DFT results

FrLi2As (Pmmn), (010) surface, 7.0 Å film
functional: TM
remark: doubtful: it includes the strain energy of another functional's geometry
E_surf: 0.41 J m-2

ZrPd3Ge2 (#26), Zr-site Na (Na_Zr), 1 out of 4
functional: DFT-HSE06
ΔE_sub: 1.71 eV

FrLiPo (#129), neutral H at an interstitial site (H_i), 24-atom cell, chemical potentials of the pure elements
functional: optB86b-vdW
remark: doubtful: it includes the strain energy of another functional's geometry
defect formation enthalpy ΔHf: 1.76 eV

GaAl3P2As2 (#38), As-site Sn (Sn_As), 1 out of 8
functional: DFT-HSE06
remark: doubtful
calculated width of the largest electronic gap close to EF: 0.737 eV
net μ_spin per cell: 0.000 μ_B
largest local magnetic moment (spin contribution): 0.000 μ_B

K2Te3 (#62)
functional: DFT-HSE06
calculated width of the largest electronic gap close to EF: 1.298 eV
calculated HOMO-LUMO energy gap ΔEHL: 1.298 eV

Ba2Ru2AsP (#74)
functional: DFT-r2SCAN
D(E) averaged from about 0.4 eV below to about 0.4 eV above EF: 0.585 states/eV per atom
G_VRH: 19.20 GPa
polycrystalline Young's modulus (Hill): 48.78 GPa
mixing enthalpy with respect to P4/nmm BaRuP and P4/nmm BaRuAs: 1.464 meV atom⁻¹
Poisson's ratio from the Hill-averaged bulk and shear moduli: 0.270
polycrystalline longitudinal sound velocity: 3.274 km s⁻¹

Sr2AuZn3 (#69), Zn-site Cd (Cd_Zn) (site 2 of 2), 1 out of 18
functional: DFT-PBEsol
D(E) averaged from about 0.4 eV below to about 0.4 eV above EF: 0.612 states/eV per atom

FeCo3Pd2 (#164), (11-20) surface, 7.8 Å slab
functional: DFT-PBEsol
E_vac − EF: 4.56 eV

BaN3Cl (#11)
functional: DFT-HSE06
a-axis lattice constant: 5.606 Å
lattice parameter b: 4.529 Å
cell length c: 7.916 Å

YRh2B2C (I4/mmm), (100) surface, 3.7 Å film
functional: DFT-r2SCAN
average nearest-neighbor distance: 1.833 Å
extent of the slab's atomic coordinates along the surface normal: 1.922 Å
shortest interatomic distance d_min: 1.478 Å

Cu4Zn4Al (#139), (110) surface, 11.0 Å slab
functional: MS-PBEl
E_vac − EF: 4.32 eV

VGaO2 (R-3m), (11-20) surface, 8.3 Å film
functional: rMS-RPBEl
D(E) averaged from about 0.2 eV below to about 0.2 eV above EF: 0.314 states/eV per atom

Nb2VSi2 (P4/mbm), neutral Nb vacancy, 30-atom cell
functional: AM05
D(E) averaged from about 0.4 eV below to about 0.4 eV above EF: 0.633 states/eV per atom

LaBS3 (#11), (100) surface, 5.0 Å slab
functional: HSE06+BSE
remark: doubtful
Eb^exc of the direct-exciton ground state: 1.203 eV

Sc2RuAl3 (#194), (10-10) surface, 9.1 Å slab
functional: MACE-MPA-0 (machine-learned potential)
E_surf: 1.40 J m-2

Mg5Al9 (#166), neutral antisite Al on the Mg sublattice (Al_Mg) (16-fold site), in the magnesium-rich limit, using a cell of 56 atoms
functional: DFT-HSE06
remark: doubtful: it includes the strain energy of another functional's geometry
defect formation enthalpy ΔHf: 0.41 eV

YMnPt6 (#123)
functional: DFT-r2SCAN
D(E) averaged from about 0.4 eV below to about 0.4 eV above EF: 0.694 states/eV per atom
near-EF spin polarization: 6.25 %
largest local magnetic moment (spin contribution): 4.214 μ_B

Rb2TeN2 (#15), N-site O (O_N), 1 out of 12
functional: DFT-r2SCAN
net μ_spin per cell: 1 μ_B
largest local magnetic moment (spin contribution): 0.345 μ_B

NiAs-type PdTe, Pd-site Mg (Mg_Pd), 1 out of 16
functional: r2SCAN+SOC
D(E) averaged from about 0.4 eV below to about 0.4 eV above EF: 0.504 states/eV per atom

Pt2Cu3Zn3 (#47), neutral vacant Cu site (Va_Cu) (next to 2 Cu, 4 Pt and 6 Zn), 32-atom cell, chemical potentials of the pure elements
functional: DFT-PBEsol
defect formation enthalpy ΔHf: 1.00 eV

pyrite-type PbO2, (001) surface, 5.4 Å slab
functional: DFT-PBEsol
electron affinity (EA): 6.91 eV

ZrCr6Ge6 (#191), (10-11) surface, 7.6 Å slab
functional: DFT-PBEsol
remark: doubtful
calculated VBM–CBM gap: 0.00 eV

Ni5O8 (#12)
functional: DFT-PBEsol
remark: not the ground state; doubtful: the moment doesn't fit the electron count, so bands are partly filled on this k-mesh
D(E) averaged from about 0.4 eV below to about 0.4 eV above EF: 0.517 states/eV per atom
near-EF spin polarization: -16.31 %
largest local magnetic moment (spin contribution): 0.977 μ_B

Ti2MoP2 (#127)
functional: DFT-r2SCAN
cell volume per atom: 14.1 Å^3/atom